r2SCAN+rVV10 run on Zn2InGaO5 (space group P63/mmc) finished: G-modulus = 56 GPa, Young modulus = 151 GPa
r2SCAN run on Sr3Cu2Fe2O5Se2 (space group I4/mmm) finished: mass density = 5.82 g/cm³, energy above the lowest-energy combination of other phases = -10 meV per atom, cohesive energy = 4.91 eV/atom
r2SCAN run on SrCeO3 (space group Pnma), (101) surface finished: surface energy γ = 0.95 J m⁻²
HSEsol run on Pb11CdSn4Te16 (space group Cm) finished: net magnetic moment μ = 0.00 Bohr magnetons per atom
r2SCAN+rVV10 run on Cd3InSbTe3 (space group R3m) finished: calculated band gap = 0.65 eV
r2SCAN run on Mn4N3 (space group I4/mmm) finished: equilibrium crystal shape (ECS) elongation = 1.32, flatness of the minimum-surface-energy crystal shape = 1, surface area fraction of the dominant form on the equilibrium crystal shape = 73 %, Wulff-averaged surface energy = 0.92 J m⁻², formation energy at a particle size of 5 nm = -0.471 eV/atom, Wulff crystal sphericity = 0.80
HSE06 run on hafnium triselenide (space group P21/m) finished: calculated band gap = 0.94 eV [observed: optical gap = 1.02 eV (ZrSe3 type, diffuse reflectance spectroscopy)]
r2SCAN run on Pd4Zn (space group R-3m) (remark: the magnetic order is undecided) finished: highest magnetic moment on any atom = 0.29 Bohr magnetons, magnetisation μ_0M = 0.10 T, magnitude of the spin polarization at the Fermi level = 50 %, min(E_non-FM) − E_FM = -1 meV per magnetic atom
r2SCANh run on AgBSe2 (space group I-42d) finished: calculated direct band gap = 2.69 eV, mass density = 6.03 g/cm³, energy above the lowest-energy combination of other phases = 46 meV per atom
r2SCAN run on TlCu2O2 (space group Pbcm) finished: highest magnetic moment on any atom = 0.57 Bohr magnetons, magnetisation μ_0M = 0.00 T, min(E_non-FM) − E_FM = -4 meV per magnetic atom
the study of a defect (r2SCAN, against HSE06's band edges) run on monoclinic AlNbO4 (space group C2/m), Co on Al's site finished: formation energy of the defect with the Fermi level at mid-gap, under growth conditions that favour it = 0.43 eV
OFR2 run on tetrapalladium sulfide (space group P-421c) finished: mass density = 10.40 g/cm³, DOS(E_F) = 0.51 per eV per atom [observed: density = 10.27 g/cm³ (single crystal, 298 K)]
HSE06 run on 1T-hafnium(IV) sulfide finished: calculated direct band gap = 2.81 eV
r2SCAN+rVV10 run on La2ScSi2(310) slab (space group P4/mbm) finished: surface energy γ = 1.30 J m⁻²
r2SCAN run on SrNb4O6 (space group P4/mmm), H_i defect finished: binding energy E_b of one inserted H atom = 0.32 eV, lattice volume expansion due to a single hydrogen interstitial = 1.0 Å^3, net cell magnetic moment change ΔM for one added H atom = 0.00 Bohr magnetons
HSE06 run on scheelite-type lead molybdenum oxide, neutral V_O defect, O-rich conditions finished: energy of formation = 4.65 eV
HSEsol run on BaMg7Cd16Se16S8 (space group Pm) finished: calculated fundamental gap including spin–orbit effects = 2.22 eV, mass density = 4.71 g/cm³, energy above the lowest-energy combination of other phases = 63 meV per atom
an estimate of Ce³⁺'s light (r2SCAN+U ΔSCF and a learned potential's force constants, scaled to measurement) run on BaGaAlO4 (space group C2) (remark: in a strongly distorted host) finished: estimated photon energy of 5d → 4f emission from trivalent cerium = 3.52 eV
BEEF-vdW, on RPBE's structures run on iridium(IV) oxide(111) slab (space group Pa-3) finished: energy of adsorption E_ad of sulfur at the BEEF-vdW level = -0.18 eV, E_ads(H) − E_ads(S) (BEEF-vdW) = -0.70 eV
HSE06+D3 run on SiC3P4O12N8H20 (space group P1) finished: atomic volume = 9.6 Å³/atom
the study of doping limits (r2SCAN, against HSE06's band edges) run on AZTS (space group I-4) finished: n-type doping limit below the CBM = 0.14 eV, p-type doping limit relative to the valence band maximum = 0.14 eV
r2SCAN+rVV10 run on natisite-type lithium titanosilicate finished: atomic volume = 10.0 Å³/atom
r2SCAN run on Ca3Ni4As4 (space group Immm) finished: mass density = 5.60 g/cm³, energy above the lowest-energy combination of other phases = 1 meV per atom, cohesive energy = 4.13 eV/atom, DOS(E_F) = 0.53 per eV per atom
r2SCAN run on Th4GeAs3 (space group Pm-3m), (100) surface finished: ΔE_ads of undissociated NH3 at the r²SCAN level = -0.91 eV
r2SCAN run on TiFeNi14 (space group P4/mmm) finished: atomic volume = 10.8 Å³/atom
r2SCAN+rVV10 run on Pd2SbTe (space group P-6m2) finished: E_f = -0.40 eV/atom
r2SCAN+rVV10 run on Na2HgSiTe4(100) slab (space group I-42m) finished: surface energy γ = 0.28 J m⁻²
the study of a defect in HSE06 (with r2SCAN's lattice and size correction) run on MgGa2SiN4 (space group I-42m), V_Mg defect finished: HSE06 donor ionization energy = 3.36 eV, acceptor transition level of the defect above the valence band maximum (HSE06) = 1.52 eV, deepest defect level from the nearest band edge (HSE06) = 1.79 eV
r2SCANh run on ZnBe15Te8S8 (space group C2) finished: E_f = -0.80 eV/atom
PBEsol run on MgIn7Nb8F48 (space group R-3) finished: E_f = -2.84 eV/atom
r2SCAN run on MnCoGe (space group Pnma) finished: atomic volume = 13.0 Å³/atom
r2SCAN run on Zr3Cu4Si4 (space group Immm) finished: E_f = -0.62 eV/atom